DFT results

surface reaction BF$_{3}$_ads → BF$_{2}$_ads + F_ads on single-crystal Ru(0001) / optB88-vdW//rev-vdW-DF2 (remark: not checked against measurements) / reaction energy (each species adsorbed separately): 0.56 eV
surface reaction cyclo[CH(SiCl$_{3}$)CHCHCHCH](ads) → Cp(ads) + SiCl$_{3}$(ads) on Si-terminated hexagonal MoSi$_{2}$(10$\bar{1}$1) / rev-vdW-DF2 (remark: not checked against measurements) / reaction energy (each species adsorbed separately): 0.25 eV
scission of surface-bound Mo(CO)6 into surface-bound Mo(CO)5 and CO on Mo(321) / r²SCAN+rVV10//rev-vdW-DF2 (remark: this method puts whole depositions too far uphill) / reaction energy (each species adsorbed separately): -1.24 eV
the reaction Ir(MeCp)(chd)* + O* → Ir(cyclo[C(CH2)CHCHCHCH])(chd)* + OH* on Ir(111), chd: 1,3-cyclohexadiene / rev-vdW-DF2 (remark: this method puts whole depositions too far uphill) / reaction energy (each species adsorbed separately): -2.56 eV